DFT results

[DFT (r2SCAN)] AlSiO₃(OH) phase Egg(101̄), O-terminated, with H beneath: surface energy = 1.0 J m-2
[DFT (r2SCAN)] GaRuO4 in P21/c, (10-1) surface, ending in 2 O over GaRu: surface energy = 1.2 J m-2
[r2SCAN+rVV10] Sc₄SbTe₄(001) in C2/m, Te-terminated, with Sc, Te and Sc beneath: surface energy = 0.5 J m-2
[DFT (r2SCAN)] Mg₃Pt(101̄0) in P6₃/mmc, terminated by a half-occupied layer of Mg, with Mg₂Pt beneath: surface energy = 1.0 J m-2
[r2SCAN+rVV10] SrAu2SiSe4 in I222, (001) surface, ending in 2 Se over SrAu2Si: surface energy = 0.2 J m-2
[r2SCAN+rVV10] Sr₄BiAsO(110) in I4mm, terminated by a half-occupied layer of Sr, with Sr₂BiAsO beneath: surface energy = 0.7 J m-2
[DFT (r2SCAN)] C14 TiZn₂(101̄0), terminated by a half-occupied layer of Zn, with 2 Zn and Ti₂Zn beneath: surface energy = 1.8 J m-2
[DFT (r2SCAN)] BaRh₂Si₉(001) in C2/c, Si-terminated, with 2 Si beneath: surface energy = 1.3 J m-2
[DFT (r2SCAN)] Ti3GaN in Cmcm, (010) surface, ending in half a plane of Ga over 2 Ti: surface energy = 2.3 J m-2
[r2SCAN+U+rVV10] beta-nickel hydroxide(101̄0), OH-terminated, with Ni beneath: surface energy = 0.8 J m-2
[DFT (r2SCAN)] Au2P3 in C2/m, (111) surface, ending in half a plane of Au over P: surface energy = 0.7 J m-2
[DFT (r2SCAN)] AgScSnS₄(011) in Imma, terminated by a half-occupied layer of Sn, with Ag beneath: surface energy = 0.6 J m-2